Task: estimate the r2SCAN result for Rb2NaSbCl6 (Fm-3m, #225) (on the lattice of Rb2CuSbCl6).
Answer: mean electron mass 0.57 electron masses

Q: What does PBE give for MnSO4 (manganese(II) sulfate) (Cmcm, #63) (+0.75% biaxial strain in the (100) plane)?
A: The mean electron mass is 2.00 electron masses.

Task: estimate the PBE result for In2GaAlP4 (Cm, #8).
Answer: mean electron mass 0.12 electron masses

In experiments on KTaO3 (Pm-3m), the electron mass is 0.8 m_e (perovskite, density-of-states, Seebeck coefficient).
Task: estimate the rVV10 result for KTaO3 (KTO) (Pm-3m, #221).
Answer: mean electron mass 0.41 electron masses

Task: estimate the PBEsol result for SnSiO4 (C2, #5).
Answer: mean electron mass 0.64 electron masses

Measurements on Cd3P2 (phase not stated) find an electron mass of 0.048 m_e (90 K).
Task: estimate the r2SCAN result for Cd3P2 (cadmium phosphide) (Ia-3, #206).
Answer: mean electron mass 0.05 electron masses

Q: What does PBE+D3(BJ) give for CdSnS2 (R3m, #160) (+1.5% uniaxial strain along [1-100], other dimensions held)?
A: The mean electron mass is 0.66 electron masses.

Q: What does LDA give for CuSbPCl (P3m1, #156) (remark: doubtful)?
A: The mean electron mass is 0.45 electron masses.

Q: What does r2SCAN give for Sr2HfTiO6 (Amm2, #38)?
A: The mean electron mass is 1.93 electron masses.

Q: What does PBEsol give for Sc3GaAlN5 (I4mm, #107) (+0.75% biaxial strain in the (001) plane) (remark: doubtful: the gap is so narrow that the bands may be inverted)?
A: The mean electron mass is 0.22 electron masses.

Q: What does PBEsol give for GeSi3O8 (P3, #143) (-4.5% uniaxial strain along [1-100], other dimensions held)?
A: The mean electron mass is 0.62 electron masses.

Task: estimate the PBE result for LiNaTa2O6 (R3).
Answer: mean electron mass 0.81 electron masses

Q: What does PBE give for Pb2SbBr (P3m1, #156) (+1.5% biaxial strain in the (0001) plane)?
A: The mean electron mass is 0.37 electron masses.

Task: estimate the PBEsol result for Al6MoO12 (R-3) (+2.25% shear strain between [11-20] and [1-100]) (remark: doubtful: the result may have an error that comes from the set-up or the analysis).
Answer: mean electron mass 4.38 electron masses

Task: estimate the optB88-vdW result for In4GaYN6 (Cm, #8).
Answer: mean electron mass 0.10 electron masses

Task: estimate the rev-vdW-DF2 result for CdPbO2 (P4mm, #99) (remark: doubtful).
Answer: mean electron mass 0.69 electron masses

Q: What does LDA give for Rb4Ca3CdCl12 (Im-3m, #229) (+0.75% uniaxial strain along [001])?
A: The mean electron mass is 0.45 electron masses.

Q: What does PBEsol give for Pb3CdSe4 (C2/m, #12) (-1.5% biaxial strain in the (100) plane)?
A: The mean electron mass is 0.18 electron masses.

Task: estimate the PBE result for Pb2ZrSnO6 (Amm2, #38) (+2% biaxial strain in the (001) plane, other dimensions held).
Answer: mean electron mass 0.35 electron masses

Q: What does LDA give for Be2YN2Cl (P-6m2, #187) (+1.6% biaxial strain in the (0001) plane, other dimensions held)?
A: The mean electron mass is 1.08 electron masses.

Task: estimate the PBE result for BiSbTe3 (C2, #5).
Answer: mean electron mass 0.29 electron masses

Task: estimate the LDA (VWN) result for Ba2ZrPbO6 (P4/mmm, #123).
Answer: mean electron mass 0.21 electron masses

Q: What does PBE give for Pb4Se3S (Pm-3m, #221)?
A: The mean electron mass is 0.17 electron masses.

Task: estimate the PBE+D3(BJ) result for Sn2ZrS3Se3 (P3m1, #156).
Answer: mean electron mass 0.51 electron masses

Q: What does PBEsol give for WMoSeTe2S (P3m1, #156) (+1.5% biaxial strain in the (0001) plane, other dimensions held)?
A: The mean electron mass is 0.83 electron masses.

Task: estimate the PBEsol result for cubic calcium zirconate (at 1.5 GPa).
Answer: mean electron mass 0.50 electron masses

Measurements on unstrained TiO2 (anatase, I41/amd) find an electron mass of 1 m_e (single crystal).
Q: What does GLLB-SC give for TiO2 (titanium dioxide) (Fd-3m, #227) (-0.75% biaxial strain in the (110) plane)?
A: The mean electron mass is 1.15 electron masses.

Task: estimate the r2SCAN result for TlBiSe2 (thallium bismuth selenide) (R-3m, #166).
Answer: mean electron mass 0.13 electron masses

Q: What does LDA give for a two-dimensional (2D) nanosheet of HfSSe (+0.75% biaxial strain in its plane)?
A: The mean electron mass is 0.35 electron masses.

Q: What does PBE give for SnGeSi6O16 (C2) (+1% biaxial strain in the (010) plane)?
A: The mean electron mass is 0.80 electron masses.

Q: What does r2SCAN give for CdZnS2 (P-4m2, #115) (on the lattice of CdZnSe2)?
A: The mean electron mass is 0.15 electron masses.

Experiment gives Si3N4 (amorphous) an electron mass of 0.5 m_e (film, approximate value).
Task: estimate the GFN1-xTB (tight binding) result for β-Si3N4 (P63/m) (+1.5% biaxial strain in the (0001) plane, other dimensions held).
Answer: mean electron mass 1.25 electron masses